Computed values

According to PBEsol ΔSCF on r²SCAN+rVV10 geometries, a surface Ta atom (bonded to 5 N, and to N of the adsorbate; 0.5 Å below the adsorbate-free surface's top heavy atom; one of 3 alike) beside intact adsorbed Hf(NEtMe)4 on clean cubic TaN(100) in a distorted geometry (adsorbate coverage of 0.65 per nm²) (remark: its lab check passed, but had no case like this; the thin slab distorts; the surface is metastable, as it has a lower form; the slab is probably too thin, so it may be 0.4 eV off) has an E$_{B}$(Ta 4f7/2) − E$_{B}$(substrate Ta 4f7/2) of -0.11 eV.